Simulation summary

Compound & Symmetry & Case & Method & Cell volume per atom [A^3/atom] \\
\hline
SrCuH4 & I4/mcm & - & DFT-PBEsol & 11.7 \\
BaRh3Zn2 & P6/mmm & -3.6% biaxial strain in the (0001) plane & DFT-HSE06 & 17.3 \\
triclinic C$_4$H$_8$N$_2$O$_2$Se & #2 & +1% equibiaxial strain in (010) & rVV10 & 9.7 \\
rhombohedral Ag$_6$AsPS$_6$ & #146 & at 1.5 GPa & vdW-DF2 & 23.6 \\
Hf5Al4 & P63/mcm & - & r²SCAN+D3(BJ)-ATM & 18.9 \\
cubic UCo$_4$Al & #216 & - & HISS & 12.4 \\
cubic FrKAlAgCl$_6$ & #216 & - & TM & 25.6 \\
SrCaN4 & C2 & at 8 GPa & PET-OMAD-S (machine-learned potential) & 12.5 \\